DFT results

1. CaIrCu in Imma, #74: LAK (remark: doubtful: it includes the strain energy of another functional's geometry) formation energy -0.39 eV per atom
2. BaPt3Ni2 in P6/mmm: rSCAN (remark: doubtful: it includes the strain energy of another functional's geometry) formation energy -0.40 eV per atom
3. MgAu2AgAl2 in P-3m1, #164: r²SCAN+SOC (remark: doubtful: it includes the strain energy of another functional's geometry) formation energy -0.40 eV per atom
4. RbKP2F8 in C2, #5: AM05 (remark: doubtful: it includes the strain energy of another functional's geometry) formation energy -2.48 eV per atom
5. RbAlGeBr6 in P312, #149: PET-OMat-S (machine-learned potential) formation energy -1.22 eV per atom
6. GaScAl3N5 in P1, #1: DFT-PBEsol formation energy -1.28 eV per atom
7. Sr3OTe2 in P-3m1, #164: DFT (LDA) (remark: doubtful: it includes the strain energy of another functional's geometry) formation energy -1.95 eV per atom
8. HfZrPd2Cu2Al2 in P-4m2, #115: hybrid DFT (HSE06) (remark: doubtful: it includes the strain energy of another functional's geometry) formation energy -0.69 eV per atom